First-principles data

AuAlAsI [R3m], biaxial ε∥ = -0.8%, (0001) plane
functional: DFT (PBE)
length of lattice vector a: 4.147 Å
c: 22.66 Å
ρ: 6.282 g/cm^3
⟨dNN⟩: 2.503 Å
minimum distance from Au to its nearest neighbors: 2.416 Å
largest Au–ligand distance in the first coordination shell: 2.416 Å

CuCd4As3 [P-6m2], 2 GPa
functional: DFT (PBEsol)
length of lattice vector a: 4.689 Å
c: 8.580 Å
ρ: 7.502 g/cm^3
⟨dNN⟩: 2.713 Å
minimum distance from As to its nearest neighbors: 2.584 Å
largest As–ligand distance in the first coordination shell: 3.000 Å

cubic cadmium zirconate
functional: DFT (r2SCAN)
length of lattice vector a: 4.104 Å
ρ: 6.047 g/cm^3
⟨dNN⟩: 2.222 Å

Hg2Cd [I4/mmm]
functional: DFT (PBEsol)
length of lattice vector a: 3.932 Å
ρ: 12.66 g/cm^3
experimental value: a = 3.965, c = 8.607 Å (C11b)

GeSiO4 [F-43m], at 1.5 GPa
functional: DFT (PBEsol)
length of lattice vector a: 7.655 Å
ρ: 2.439 g/cm^3
⟨dNN⟩: 1.623 Å
⟨dNN⟩ (Ge site, 4-fold coordination): 1.710 Å

PdPtSi2 [P2_1/m], uniaxial strain ε = -1% along [010]
functional: DFT (PBEsol)
length of lattice vector a: 5.563 Å
lattice parameter b: 3.519 Å
c: 6.005 Å
ρ: 10.11 g/cm^3
⟨dNN⟩: 2.427 Å
minimum distance from Pt to its nearest neighbors: 2.432 Å

ZrTi2GeO8 [P2]
functional: DFT (PBE)
length of lattice vector a: 5.412 Å
lattice parameter b: 5.420 Å
c: 5.687 Å
ρ: 4.385 g/cm^3
⟨dNN⟩: 1.941 Å
lattice angle β of the conventional cell: 118.4 °

hexagonal Ge2Sb2Te5 [P-3m1], -2% biaxial strain in the (0001) plane
functional: rev-vdW-DF2
length of lattice vector a: 4.184 Å
c: 17.50 Å
ρ: 6.426 g/cm^3
⟨dNN⟩: 2.969 Å
minimum distance from Sb to its nearest neighbors: 2.985 Å
largest Sb–ligand distance in the first coordination shell: 3.180 Å
experimental value: unstrained Ge2Sb2Te5 (HCP, P-3m1): a = 4.22, c = 17.17 Å; unstrained Ge2Sb2Te5 (trigonal, P-3m1): density 6.441 g/cm³ (X-ray density)